First-principles data

CuTi2O2(PO4)2 (P2_1/c, #14); r²SCAN+U (remark: with a line 94% as strong at 670 cm⁻¹); frequency of the most intense IR-active mode: 1047 cm-1